First-principles data

Ba₂Ge₂Te₅ [No. 33]
functional: HSE06 with spin-orbit coupling where it matters, averaged at 300 K, over all directions
mean hole mass in HSE06: 1.37 mₑ

rock-salt PbTe [Fm-3m]
functional: HSE06 with spin-orbit coupling where it matters, averaged at 300 K, over all directions
mean hole mass in HSE06: 0.06 mₑ
experiment: hole mass = 0.2 m_e (halite, 300 K)

marcasite-type RuP₂
functional: HSE06 with spin-orbit coupling where it matters, averaged at 300 K, over all directions
mean hole mass in HSE06: 0.32 mₑ

AgCuZnSnTe₄ [No. 82]
functional: HSE06 with spin-orbit coupling where it matters, averaged at 300 K, over all directions
mean hole mass in HSE06: 0.41 mₑ

Cu₂ZnSnTeSe₃ [No. 8]
functional: HSE06 with spin-orbit coupling where it matters, averaged at 300 K, over all directions
mean hole mass in HSE06: 0.38 mₑ

SmZn3P3 [P63/mmc]
functional: HSE06 with spin-orbit coupling where it matters, averaged at 300 K, over all directions
remark: without spin-orbit coupling
mean hole mass in HSE06: 0.43 mₑ

chalcopyrite AgGaTe₂
functional: HSE06 with spin-orbit coupling where it matters, averaged at 300 K, over all directions
mean hole mass in HSE06: 0.39 mₑ

zincblende ZnS [No. 216]
functional: HSE06 with spin-orbit coupling where it matters, averaged at 300 K, over all directions
mean hole mass in HSE06: 0.85 mₑ
experiment: hole mass = 0.59 m_e (zincblende, 300 K)

ordered CuInSe₁.₅S₀.₅ [No. 5]
functional: HSE06 with spin-orbit coupling where it matters, averaged at 300 K, over all directions
mean hole mass in HSE06: 0.79 mₑ

sulvanite-type Cu₃TaTe₄
functional: HSE06 with spin-orbit coupling where it matters, averaged at 300 K, over all directions
mean hole mass in HSE06: 0.46 mₑ

monoclinic ZnAs₂
functional: HSE06 with spin-orbit coupling where it matters, averaged at 300 K, over all directions
mean hole mass in HSE06: 0.34 mₑ
experiment: hole mass = 2.45 m_e (monoclinic)

CdZnTe2 [P-4m2]
functional: HSE06 with spin-orbit coupling where it matters, averaged at 300 K, over all directions
mean hole mass in HSE06: 0.45 mₑ